Simulation summary

amorphous InGaZnO4 surface with OH at an areal density of 6.9 nm⁻², In atom (in C10H14InO4; bonded to 4 O, and to 2 O of the surface) of the adsorbed product of the step O-H* + In(acac)3 → O-In(acac)2* + Hacac, areal coverage of 0.86 per square nanometer by r2SCAN ΔSCF on r2SCAN+rVV10 geometries (remark: not checked against measurements; one small patch, and a learned potential made the glass; the surface is metastable, as it has a lower form; the product may have lower forms) → core-level In 3d5/2 binding-energy shift (relative to In bonded to 6 O in gaseous In(acac)3) -0.28 eV, initial-state part of the In 3d5/2 shift (relative to In bonded to 6 O in gaseous In(acac)3) 0.60 eV, final-state (screening) part of the In 3d5/2 shift (relative to In bonded to 6 O in gaseous In(acac)3) -0.88 eV
Pca2₁ Hf0.5Zr0.5O2 with 6.25% Y on cation sites, compensated by vacancies on 1.56% of O sites, epitaxially strained to the (111) plane of the polar phase at 0% biaxial strain, in its own lowest-energy orientation, single Hf15Zr15Y2O63 SQS by HSE06 on r2SCAN+rVV10 geometries (remark: not checked against measurements) → relative energy (polar Pca2_1 film = 0) 0.0 meV per formula unit